Crystal  Symmetry  System  Method  Remark  Result
SrMgF4  Cmc21  interstitial F, in the growth that favours it most  r2SCAN with HSE06 band edges  -  formation energy with Fermi level in mid gap -0.38 eV
Al2Ir2MgMnTi2  P-4m2  -  r2SCAN + spin-orbit coupling  -  orbital moments (spins along c, Mn) 0.031 μB; orbital moments (spins along a, Mn) 0.034 μB
Fm-3m PbSe(111)/P63/mmc WS2(0001)  -  -  r2SCAN+rVV10 with HSE06 band edges  this method missed its lab check  conduction offset (film less substrate) -0.30 eV
LiYF4  I41/a  -  BEEF-vdW  -  longitudinal speed of sound 5.68 km/s; transverse speed of sound 3.00 km/s; Debye temperature 427 K
In2P4SnZn  I-42m  P vacancy  HSE  -  transition level above valence band (+1/0) 0.83 eV; transition level below conduction band (+1/0) 0.63 eV; transition level above valence band (0/-1) 0.87 eV; transition level below conduction band (0/-1) 0.59 eV
non-crystalline WTa (atomic ratio W:Ta = 79:21)  -  -  r²SCAN  a learned potential made the glass; the density missed its lab check  Young's modulus 180.208 GPa
CaOS2V  C2/m  -  r²SCAN  -  log moment slope with log volume 0.89
La2MgNV  P4/mmm  -  r2SCAN + spin-orbit coupling  -  magnetic anisotropy constant 0.31 MJ/m³; magnetic anisotropy energy 0.22 meV per magnetic atom
AlGaN (Al content 25%)/InAlN (In content 18.75%) heterojunction grown on ZnO(0001)  -  -  HSE06 + spin-orbit coupling  this method failed a lab check: barrier for holes  hole barrier from the first layer into the second 0.240 eV
CeH2Cl  P-3m1  -  HSE  -  calculated least direct gap 3.36 eV
Ag2GeMgO4  I-4  -  r²SCAN  -  rms displacement along one axis at 298 K (Ag) 0.173 Å; rms displacement along one axis at 298 K (Mg) 0.110 Å; rms displacement along one axis at 298 K (Ge) 0.101 Å; rms displacement along one axis at 298 K (O) 0.122 Å
CoIr2  P-3m1  Ir-193 Mossbauer data  r²SCAN  -  quadrupole splitting (Ir) 0.40 mm/s; field gradient Vzz (Ir) 2.61 ×10²¹ V/m²; field gradient's asymmetry (Ir) 0.00
AuBaCa3  Pm-3m  -  r²SCAN  -  field gradient Vzz (Ca) -4.67 ×10²¹ V/m²; quadrupole coupling size (Ca) 4.60 MHz; highest NQR line (Ca) 0.986 MHz
V6PdSn  Pm-3  -  r2SCAN + spin-orbit coupling  -  orbital moments (spins along [1 −1 −1], V) -0.017 μB
Al2Au4Sr  I4/mmm  Au-197 Mossbauer data  r²SCAN  -  quadrupole splitting (Au) 1.65 mm/s; field gradient Vzz (Au) 15.4 ×10²¹ V/m²; field gradient's asymmetry (Au) 0.28
CGe2Mn2ScY  Cm  -  r2SCAN + spin-orbit coupling  -  magnetic anisotropy constant 0.092 MJ/m³; magnetic anisotropy energy 0.033 meV per magnetic atom